Computed values

crystal	method	shortest bond from adsorbate N to surface Ni [Å]	shortest bond from adsorbate Si to surface Ni [Å]	longest C-N bond length within the adsorbate [Å]	C-C bond length within the adsorbate [Å]	N-Si bond length within the adsorbate [Å]	Si-H bond length within the adsorbate [Å]
SiHN(C(CH$_{3}$)(NCH$_{3}$))(CH$_{3}$)* on Ni(111)	rev-vdW-DF2	1.95	2.16	1.48	1.50	1.92	1.51